Computed values

| Crystal | Space group | Case | Theory | Remark | Result |
|---|---|---|---|---|---|
| AlB2-type B2Ta | P6/mmm | tantalum-site cerium, 12.5% Ce | DFT (r2SCAN) | - | N(E) within ~0.4 eV of E_F 0.352 states/eV per atom |
| ordered K0.5Na0.5C | Pnma | (010)-oriented surface, 13.6 Å film | N12-SX | - | E_vac − E_CBM 0.9 eV |
| Ba3BiO9Sn2 | P-3m1 | neutral vacancy on the barium sublattice (site 2 of 2), 30-atom cell | HLE17 | doubtful: the average over energy may be far from the value at the Fermi level itself, and can even change the other way | N(E) within ~0.4 eV of E_F 0.338 states/eV per atom |
| InNaSeTe | Cc | tellurium-site bismuth, 1 in 8 | DD-r2SCANH | - | computed highest occupied to lowest unoccupied eigenvalue gap 1.742 eV; M_tot per cell 1 Bohr magnetons; highest spin moment of any atom 0.363 Bohr magnetons |
| hexagonal perovskite BaNiO3 | - | nickel-site gold, 1 in 6 | M06-SX | doubtful | computed largest eigenvalue gap in the neighborhood of the Fermi level 1.779 eV |
| Mg5Sn2 | Ibam | - | DFT-PBEsol | - | lowest zone-center optical phonon frequency (negative if imaginary) 34.36 1/cm |
| Ba2Bi5Ga | I4mm | bismuth-site antimony (12-fold site), 1 in 20 | TM | doubtful | N(E) within ~0.4 eV of E_F 0.461 states/eV per atom |
| BFeTa | P31m | boron-site oxygen (6-fold site), 1 in 9 | DFT-PBEsol | - | substitutional energy 0.4 eV |